Simulation summary

According to rVV10, As4Se5 (space group P2_1/m, #11) (under 3 GPa pressure) (remark: without LO-TO splitting) has a highest-frequency Γ mode without LO–TO splitting of 236 cm^-1.
At the r²SCAN level, AcGaF6 (space group R-3m, #166) shows a calculated minimum vertical band gap of 7.172 eV.